First-principles data

Al₅InSb₆ [Pm], Ti substitutional on Al (site 3 of 5), substituted fraction x = 1/10 | LDA | net magnetic moment of the simulation cell (spin only): 0.999 μB | max. atomic spin moment ms: 0.817 μB
Mo2CrS2Se4 [P3m1] | rVV10 (remark: doubtful) | net magnetic moment of the simulation cell (spin only): 0.229 μB | max. atomic spin moment ms: 1.502 μB
ZrNCl, C substituting for N in a sheet, 1 in 8 | MS1 (remark: doubtful: the moment doesn't fit the electron count, so bands are partly filled on this k-mesh) | net magnetic moment of the simulation cell (spin only): 0.775 μB | max. atomic spin moment ms: 0.214 μB
zinc-blende InSb [F-43m], Ta substituting for In, 1 in 16 | TM (remark: doubtful: the moment doesn't fit the electron count, so bands are partly filled on this k-mesh) | net magnetic moment of the simulation cell (spin only): 1.75 μB | max. atomic spin moment ms: 0.995 μB
Al2SiO5 [Pnnm], Cr substituting for Al (6-fold site), 1 in 8 | r²SCAN | net magnetic moment of the simulation cell (spin only): 3 μB | max. atomic spin moment ms: 2.503 μB
AgBiCu₂F₈ [I422], Cr substitutional on Cu, substituted fraction x = 1/4 | r²SCAN (remark: doubtful: the moment doesn't fit the electron count, so bands are partly filled on this k-mesh) | net magnetic moment of the simulation cell (spin only): 6.714 μB | max. atomic spin moment ms: 3.162 μB
ε-InSe [P6̄m2], Re substitutional on Se (site 1 of 2), substituted fraction x = 1/16 | mTASK | net magnetic moment of the simulation cell (spin only): 3 μB | max. atomic spin moment ms: 3.165 μB
wurtzite AsGa, Mo substitutional on Ga, substituted fraction x = 1/18 | PBEsol | net magnetic moment of the simulation cell (spin only): 1 μB | max. atomic spin moment ms: 0.631 μB
Fe2AlGe [P4/mmm], neutral Al-on-Ge antisite, 32-atom cell | PBEsol (remark: doubtful) | net magnetic moment of the simulation cell (spin only): 2.671 μB
scrutinyite (O₂Pb), Sc substitutional on Pb, substituted fraction x = 1/8 | rVV10 | net magnetic moment of the simulation cell (spin only): 1.025 μB | max. atomic spin moment ms: 0.369 μB
Cu₂PtC₆N₈H₆ [P3̄m1], Zn substitutional on Cu, substituted fraction x = 1/6 | LDA | net magnetic moment of the simulation cell (spin only): 0.986 μB | max. atomic spin moment ms: 0.124 μB
Sr2B2S5 [P1], Sb substituting for S (site 5 of 5), 1 in 20 | PBEsol | net magnetic moment of the simulation cell (spin only): 1 μB | max. atomic spin moment ms: 0.167 μB
half-Heusler GePtTi [F4̄3m], Lu substitutional on Ti, substituted fraction x = 1/8 | mBEEF (remark: doubtful: the moment doesn't fit the electron count, so bands are partly filled on this k-mesh) | net magnetic moment of the simulation cell (spin only): 0.545 μB | max. atomic spin moment ms: 0.071 μB
RbCl2F [P4/mmm], neutral Cl vacancy, 32-atom cell | r²SCAN | net magnetic moment of the simulation cell (spin only): 1 μB
double perovskite Cl₆Cs₂LaNa, neutral Cs monovacancy, cell size N_atoms = 30 | r²SCAN (remark: doubtful: the moment doesn't fit the electron count, so bands are partly filled on this k-mesh) | net magnetic moment of the simulation cell (spin only): 0.863 μB | max. atomic spin moment ms: 0.063 μB
Cl₃HMn [P1̄], neutral Mn monovacancy, cell size N_atoms = 30 | r2SCAN+rVV10 (remark: not the ground state) | net magnetic moment of the simulation cell (spin only): 23 μB | max. atomic spin moment ms: 4.474 μB